DFT results

With r2SCAN+rVV10, we obtain for CuRb₃Cs₂Sb₂ (space group R-3m, rhombohedral) a formation enthalpy of -0.5 eV/atom.
Calculations on Co₁₀TiB₃ (space group Fm-3m, cubic) with r2SCAN yield a formation enthalpy of -0.2 eV/atom.